First-principles data

[LAK on r²SCAN geometries] 7.6×10²⁰ cm⁻³ Tl-doped SiC (polytype 3C, F-43m, C-site dopant fraction 1.56%), neutral dopants in a periodic supercell, undoped r2SCAN lattice parameters, without SOC (remark: not checked against measurements): theoretical mean position of the minority-spin Tl p level in the band gap with respect to the valence band top = 1.89 eV, theoretical bottom of the minority-spin Tl p level in the gap above the valence band edge = 1.54 eV, theoretical upper edge of the minority-spin Tl p in-gap level relative to the VBM = 2.19 eV, minority-spin in-gap Tl p level occupation = 66 %, Tl projection of the minority-spin Tl p-like in-gap band = 31 %